TiSi₂ (Cmcm), cobalt impurity atoms dissolved, rich limits set by the pure elements or spontaneous vacancies, ignoring other compounds | optB86b-vdW on r2SCAN geometries (remark: the same calculation in r2SCAN missed its lab check; this route is in doubt) | activation energy for Ti-vacancy-mediated diffusion at equilibrium under Ti-rich conditions, referenced to the most stable site: 9.86 eV | equilibrium activation energy for diffusion by the Ti vacancy mechanism, relative to its most stable site (Si-rich limit): 5.79 eV